Q: What does PBEsol give for a neutral Sr-on-Bi antisite in Sr2Sc2Bi2S (I4/mmm) (35-atom cell)?
A: The N(E) within ~0.4 eV of EF is 1.006 states/eV per atom.

Task: estimate the optB88-vdW result for MgLaRhSi2 (I-4m2, No. 119).
Answer: N(E) within ~0.4 eV of EF 0.492 states/eV per atom

Q: What does HISS give for YNb2Pd9 (P4/mmm)?
A: The N(E) within ~0.4 eV of EF is 0.611 states/eV per atom.

Task: estimate the PBEsol result for neutral Hf_Ti in HfZr2TiN4 (I-4m2, No. 119) (periodic cell with 32 atoms).
Answer: N(E) within ~0.4 eV of EF 0.360 states/eV per atom

Task: estimate the HSE06 result for SrCa7 (Fm-3m, No. 225).
Answer: N(E) within ~0.4 eV of EF 0.930 states/eV per atom

Task: estimate the r2SCAN-L result for Al_Si (site 1 of 2) in Ta2MoSi2C5 (P3m1, No. 156) (1-in-8 replacement).
Answer: N(E) within ~0.4 eV of EF 0.404 states/eV per atom

Task: estimate the r2SCAN result for neutral Ga_i in AuCu2GaTe4 (I-42m, No. 121) (periodic cell with 32 atoms).
Answer: N(E) within ~0.4 eV of EF 0.432 states/eV per atom

Q: What does PBEsol give for C_B in BaSrPt8B2 (P6/mmm, No. 191) (1-in-6 replacement)?
A: The N(E) within ~0.4 eV of EF is 0.490 states/eV per atom.

Q: What does PBEsol give for SrCuSb (P63/mmc, No. 194)?
A: The N(E) within ~0.4 eV of EF is 0.259 states/eV per atom.

Q: What does r2SCAN+SOC give for Sc4SeS3 (Cmmm)?
A: The N(E) within ~0.4 eV of EF is 0.480 states/eV per atom.

Q: What does HISS give for Hf_Ti (next to 3 C) in Ti5Al2C2N (R-3m, No. 166) (1-in-20 replacement)?
A: The N(E) within ~0.4 eV of EF is 0.280 states/eV per atom.

Q: What does HSE06 give for Nb14WRh (Cmmm, No. 65)?
A: The N(E) within ~0.4 eV of EF is 0.896 states/eV per atom.

Task: estimate the PBEsol result for KVHFCl2 (Pmmm).
Answer: N(E) within ~0.4 eV of EF 0.429 states/eV per atom, degree of spin polarisation around EF 99.99 %, max. atomic spin moment ms 1.385 Bohr magnetons and mixing enthalpy with respect to P4/mmm KVF2Cl2 and P4/mmm KVH2Cl2 -10.74 meV/atom

Task: estimate the HSE06 result for In2BiSe4 (Imma, No. 74).
Answer: N(E) within ~0.4 eV of EF 0.224 states/eV per atom

Task: estimate the r2SCAN+SOC result for vanadium at the Nb position in Nb3In (Pm-3n, No. 223) (1-in-24 replacement).
Answer: N(E) within ~0.4 eV of EF 1.258 states/eV per atom

Task: estimate the SCAN+rVV10 result for Be_Pt in MoPt2-type WPt2 (1-in-18 replacement).
Answer: N(E) within ~0.4 eV of EF 0.483 states/eV per atom

Task: estimate the r2SCAN result for Ti_V in VMo2S4 (P-1, No. 2) (1-in-4 replacement) (remark: doubtful: the cells may differ in a second way, such as a distortion that only some of them made, so their differences needn't come from the stated change).
Answer: N(E) within ~0.4 eV of EF 0.351 states/eV per atom

Task: estimate the r2SCAN+rVV10 result for In substituting for Mg in Sr4Mg3 (Cmmm) (1 in 12).
Answer: N(E) within ~0.4 eV of EF 0.999 states/eV per atom

Q: What does r2SCAN give for neutral V_Al (next to 8 Al and 4 Cu) in TiCuAl6 (P4/mmm, No. 123) (periodic cell with 32 atoms)?
A: The N(E) within ~0.4 eV of EF is 0.467 states/eV per atom.

Task: estimate the PBEsol result for neutral V_Fe in TaFe2Ni9 (P4/mmm, No. 123) (periodic cell with 48 atoms).
Answer: N(E) within ~0.4 eV of EF 0.751 states/eV per atom, degree of spin polarisation around EF -34.76 %, total spin magnetic moment of the cell 34.48 Bohr magnetons and max. atomic spin moment ms 3.004 Bohr magnetons

Q: What does r2SCAN give for Mo_Cr in CrAu5 (Cmmm, No. 65) (1-in-4 replacement)?
A: The N(E) within ~0.4 eV of EF is 0.359 states/eV per atom, the degree of spin polarisation around EF is -2.54 %, the total spin magnetic moment of the cell is 0.681 Bohr magnetons and the max. atomic spin moment ms is 3.998 Bohr magnetons.

Q: What does PBEsol give for V12Ga2NiPd (Fm-3, No. 202)?
A: The N(E) within ~0.4 eV of EF is 1.312 states/eV per atom, the degree of spin polarisation around EF is 2.35 %, the max. atomic spin moment ms is 0.166 Bohr magnetons and the mixing enthalpy with respect to Pm-3 V6GaNi and Pm-3 V6GaPd is -5.690 meV/atom.

Task: estimate the HSE06 result for Sc2Te (C2/m).
Answer: N(E) within ~0.4 eV of EF 0.581 states/eV per atom

Q: What does r2SCAN+SOC give for In_Ta in C15 TaV2 (Fd-3m, No. 227) (1-in-8 replacement)?
A: The N(E) within ~0.4 eV of EF is 1.019 states/eV per atom.

Task: estimate the LDA result for Hf3ZrN2 (P-3m1, No. 164).
Answer: N(E) within ~0.4 eV of EF 0.696 states/eV per atom

Task: estimate the HSE06 result for Ti substituting for Hf (site 3 of 4) in Hf7C2N5 (I4/mmm) (14.3% Ti).
Answer: N(E) within ~0.4 eV of EF 0.221 states/eV per atom

Q: What does HSE03 give for Pd_Pt (10-fold site) in Fe2P-type Pt2Ge (with 8.33% palladium) (remark: doubtful)?
A: The N(E) within ~0.4 eV of EF is 0.222 states/eV per atom.

Q: What does vdW-DF3-opt1 give for Ni3Zn3Ga (R-3m, No. 166)?
A: The N(E) within ~0.4 eV of EF is 0.416 states/eV per atom.

Q: What does r2SCAN+D3(BJ)-ATM+SOC give for P_N (next to 6 Nb) in TiNb2N3 (P-6m2, No. 187) (1-in-12 replacement)?
A: The N(E) within ~0.4 eV of EF is 0.413 states/eV per atom.

Task: estimate the r2SCAN+rVV10 result for Li_Ni in Zr4FeNi (I422, No. 97) (1-in-4 replacement).
Answer: N(E) within ~0.4 eV of EF 1.097 states/eV per atom

Q: What does PBEsol give for In3GaBNP4 (Cm, No. 8)?
A: The N(E) within ~0.4 eV of EF is 0.076 states/eV per atom and the mixing enthalpy with respect to Cm Ga4BNP4 and Cm In4BNP4 is 46.12 meV/atom.

Q: What does PBEsol give for AgGaSn2 (P4/mmm)?
A: The N(E) within ~0.4 eV of EF is 0.381 states/eV per atom.